First-principles data

We ran r²SCAN on the (01-15) facet of WMgC2 in R-3m and found that its surface energy is 1.40 J/m2.
We ran r2SCAN+rVV10 on Ta2In3LiO6 in P6_3/mcm and found that its calculated band gap is 0.00 eV.
When AlCuLa2O6 in R-3 is calculated with r2SCANh, the volume is 11.2 Å³/atom.
When the (111) surface of WTc in P42/mmc is calculated with r²SCAN, the work function is 4.29 eV.
We ran HSE06+D3 on KHTe in Pbca and found that its volume is 28.3 Å³/atom.
Measurements on CoSi2 (Fm-3m) find a resistivity of 15 μΩ cm (fluorite, 298 K, approximate). We ran phonons alone in r2SCAN, at 300 K on CaF2-type cobalt disilicide (spin-orbit: if heavy) and found that its phonon-limited resistivity at 300 K is 9.01 μΩ cm and its mean free path of electrons at 300 K in r2SCAN, with any correction for spin-orbit coupling is 11.0 nm.
When OsKO3 in Pm-3m is calculated with r²SCAN, the largest atomic moment is 0.98 μB and the magnetisation is 0.00 T.
We ran phonons alone in r2SCAN, at 300 K on hexagonal molybdenum monophosphide and found that its mean free path of electrons at 300 K in r2SCAN, with any correction for spin-orbit coupling is 10.7 nm and its phonon-limited resistivity at 300 K in r2SCAN, with any correction for spin-orbit coupling is 11.12 μΩ cm.
When CaPd3O6 in Cmmm is calculated with r²SCAN, the bulk modulus is 187 GPa.
We ran r²SCAN on SnPbAg6Ge6Si2P12 in Cm and found that its energy above competing phases is 0 meV/atom.
When LiGaP2S6 in R3 is calculated with DD-r2SCANH with spin-orbit coupling, the excess of the least direct gap over the band gap by DD-r2SCANH is 0.18 eV.
When K6NaGeVO8 in P2_1 is calculated with r²SCAN, the lattice thermal conductivity in its best direction at 300 K by the Boltzmann equation in r2SCAN is 0.85 W/(m K).
We ran r²SCAN on the (001) surface of KMgPO4 in P21 and found that its ionization energy is 5.90 eV.
We ran rev-vdW-DF2 on pilsenite (Bi4Te3) in R-3m and found that its formation energy is -0.17 eV/atom.
We ran r2SCAN+rVV10 on Ga3Ge2As3H4Cl4 in P3m1 and found that its formation energy is -0.51 eV/atom.
We ran r2SCAN+rVV10 on chalcopyrite AISe and found that its net magnetic moment is 0.00 μB/atom.
When Ir4Sb9As3 in R3 is calculated with r²SCAN, the density is 9.12 g/cm³, the energy above competing phases is 30 meV/atom and the cohesive energy is 4.15 eV/atom.
We ran GGA-PBEsol on AgPtMg2 in Fm-3m (compare: mixture) and found that its volume in PBEsol is 16.38 Å³ per atom and its formation energy in PBEsol is -0.550 eV per atom.
We ran r²SCAN on MgZnSc6Ti8N16 in Pmm2 and found that its formation energy is -1.85 eV/atom.
When Dy9H11S8 in R-3m is calculated with r2SCAN+rVV10, the volume is 14.4 Å³/atom.
When CaNiIn2 in Cmcm is calculated with r²SCAN, the mean ε2 of the transitions between bands from 800 to 2500 nm is 26.7, the mean absorption of a small sphere in water from 700 to 1350 nm is 7.0 μm² per μm³ and the mean absorption of a small sphere in water from 400 to 700 nm is 16.0 μm² per μm³.
When La2Ca2Li12Te3 in P4/nmm is calculated with GGA-PBEsol, the formation energy is -0.49 eV/atom.
We ran GGA-PBEsol on WTaTiScC4 in R3m and found that its formation energy is -0.64 eV/atom.
When V3Ta2Ge in P6_3/mmc is calculated with r²SCAN, the logarithmic mean energy of the phonons that couple in r2SCAN is 18.0 meV, the London penetration depth without defects in r2SCAN is 88 nm, the coherence length without defects in r2SCAN is 13 nm, the spread of the superconducting gap over the Fermi surface in r2SCAN is 31 % and the product of λ and the phonons' mean square energy in r2SCAN is 455 meV².
We ran r²SCAN on NbCu3 in Cmcm and found that its density is 9.00 g/cm³, its energy above competing phases is 38 meV/atom, its cohesive energy is 4.51 eV/atom and its states at Fermi level is 0.45 per eV per atom.
When Al2BC in R3m (no spin) is calculated with r²SCAN, the density is 2.95 g/cm³, the cohesive energy is 5.09 eV/atom and the states at Fermi level is 0.199 per eV per atom.
When Y3Au3Bi4 in I-43d (carriers: holes) is calculated with a thermal average over PBEsol's bands (fitted to HSE06's, with spin-orbit coupling), the holes' conductivity mass on HSE06's bands is 1.095 mₑ.
We ran r²SCAN on the (11-23) surface of NaTaO3 in R3c and found that its surface energy is 1.34 J/m2.
When Nb3TaAl4Sr8O24 in Pm-3m is calculated with HSE, the calculated band gap is 4.67 eV.
We ran r²SCAN on LiBa3Ta2O5(BO3)2F in Amm2 and found that its electronic permittivity is 3.58, its lowest optical vibration at Γ is 56 cm⁻¹, its highest vibration at Γ, with the longitudinal shift is 1415 cm⁻¹, its lowest polar vibration is 68 cm⁻¹ and its static birefringence is 1.60.
We ran Boltzmann equation in r2SCAN+U on Sr3LaAgMn2O9 in P321 (temperature: 300) (remark: without scattering by spins) and found that its mean lattice thermal conductivity in r2SCAN+U at 300 K is 2.07 W/(m K), its lattice thermal conductivity in its worst direction at 300 K by the Boltzmann equation in r2SCAN+U is 1.78 W/(m K) and its ratio of the best direction's lattice thermal conductivity to the worst's at 300 K by the Boltzmann equation in r2SCAN+U is 1.49.
Experimentally, ZnSnP2 (I-42d) has a formation enthalpy of -86.6 kJ/mol. When chalcopyrite zinc tin diphosphide in I-42d is calculated with HSE, the formation energy is -0.26 eV/atom.